Simulation summary

In experiments on PdCu3 (Pm-3m), a = 3.65 Å (L1_2). L12 PdCu3 was studied in DFT-r2SCAN, where its density equals 9.953 g/cm³, its mean distance to the nearest neighbour equals 2.597 Å, its lattice constant a equals 3.673 Å and its shortest distance from Pd to another atom equals 2.597 Å.
As measured, In0.5Al0.5N (alloy, wurtzite, P63mc) has an optical gap of 2.56 eV (film, sputtered on sapphire, degenerate n-type 10^20-10^21 cm-3, Burstein-Moss shifted). ordered In0.5Al0.5N (Pmc21, #26) (-2.4% (010) biaxial strain, out-of-plane dimension fixed) was studied in vdW-DF-cx, where its computed smallest direct gap equals 1.542 eV.
Nb2VMo (Fm-3m) was studied in DFT-r2SCAN (remark: without LO-TO splitting), where its top optical phonon equals 253 cm-1.
TiNbAgAl5 (P4/mmm, #123) was studied in DFT-PBEsol, where its density of states within about 0.2 eV of the Fermi level equals 0.772 states/eV per atom, its shear modulus (Hill average) equals 64.87 GPa, its Young's modulus (Hill average) equals 165.0 GPa, its elastic constant C11 equals 188.2 GPa, its elastic constant C12 equals 120.0 GPa and its elastic constant C13 equals 69.20 GPa.
Within DFT-r2SCAN, Ba2AuN (R-3m, #166) is found to have an energy of formation of -0.68 eV/atom.
MgHgZn2Se4 (P-4m2, #115) (ε_biax = -4.5% in the (001) plane) was studied in PET-OMat-S (machine-learned potential), where its volume equals 25.1 Å³/atom.
MoSi2C3 (P3m1, #156) was studied in vdW-DF, where its density of states within about 0.2 eV of the Fermi level equals 0.259 states/eV per atom.
Ti6Zn2C (P4/mmm) was studied in DFT-HSE06, where its bulk modulus equals 139 GPa.
Within DFT-HSE06, La2Zn2AsP (C2/m) is found to have a density of states within about 0.4 eV of the Fermi level of 0.276 states/eV per atom and an energy of mixing from LaZnAs and LaZnP in the P63/mmc structure of 3.616 meV/atom.
N2O (Pnma, #62) (under an applied pressure of 2 GPa) was studied in PET-OMAD-S+D3(BJ) (machine-learned potential) (remark: without LO-TO splitting), where its top optical phonon equals 2353 cm-1.
CaMn2NP (Cmcm, #63) was studied in mBEEF, where its density of states within about 0.4 eV of the Fermi level equals 0.550 states/eV per atom, its spin polarisation near the Fermi level equals 3.06 % and its largest spin moment on one atom equals 1.751 μB.
Within DFT-PBEsol, Cu2AlGaS4 (I-4, #82) is found to have a volume of 18.2 Å³/atom.
Within DFT-HSE06, ordered Cd0.5Zn0.5Sc (P4/mmm, #123) is found to have a volume of 20.4 Å³/atom.
Within DFT-PBEsol, Cd2HgZnTe4 (Pmm2, #25) is found to have an energy of formation of -0.32 eV/atom.
Within SevenNet-0+D3(BJ) (machine-learned potential), Rb3Al2GaBi3H3 (R3, #146) (uniaxial [1-100] strain of +1%) is found to have a volume of 28.7 Å³/atom.
HfZrTa2Si2 (I4mm, #107) was studied in DFT (LDA), where its density of states within about 0.2 eV of the Fermi level equals 0.476 states/eV per atom.
Within DSH, MgZnS2 (Pmc21) is found to have a computed smallest direct gap of 4.618 eV.
Ag2Zn3Al (R-3m, #166) was studied in DFT-r2SCAN, where its resistivity times mean free path, ρλ (along c) equals 10.21 10⁻¹⁶ Ω m².
Li3AuSe2 (R-3c) was studied in DFT-r2SCAN (remark: without LO-TO splitting), where its top optical phonon equals 315 cm-1.
Within DFT-PBEsol, NbNiPt (C2/c, #15) (ε_biax = +1.5% in the (001) plane) is found to have a lowest optical phonon at the zone centre (negative if imaginary) of 87.99 cm⁻¹.
Within DFT-PBEsol, V6WSi (Pm-3) is found to have a Poisson's ratio (Hill average) of 0.321, a longitudinal speed of sound in a polycrystal of 6.356 km/s, a transverse speed of sound in a polycrystal of 3.261 km/s and an elastic Debye temperature of 460.0 K.
YInAl2N4 (I-4, #82) (ε_biax = +4.5% in the (001) plane) was studied in B3PW91, where its computed smallest direct gap equals 3.267 eV, its energy relative to the unstrained cell equals 17.19 meV/atom and its mean in-plane stress, positive in tension equals 4.083 GPa.
V4SiC2S (P-6m2, #187) (in the Ti4SiC2S lattice) was studied in DFT-r2SCAN, where its mean distance to the nearest neighbour equals 2.230 Å and its mean distance from the V site to its 3 nearest neighbours equals 2.092 Å.
Ga2O3 (R-3, #148) was studied in DFT-r2SCAN (remark: doubtful: two programs disagree under PBEsol), where its birefringence (extraordinary less ordinary index) equals -0.089.